Calculated properties

At the r²SCAN+U level, Li4FeNbW2O12 [P1] shows an energy of a vacancy of O in a face of 2.98 eV.
According to r2SCAN, BaSrZrSnO6 [#216] has an energy of a vacancy of O in a face of 3.06 eV.
At the r²SCAN+U level, In3VO6 [#148] shows an energy of a vacancy of O in a face of 3.13 eV.
According to r²SCAN+U, inverse spinel nickel ferrite [#74] has an energy of a vacancy of O in a face of 2.02 eV.
At the r2SCAN level, HfTiO4 [P-1] shows an energy of a vacancy of O in a face of 5.94 eV.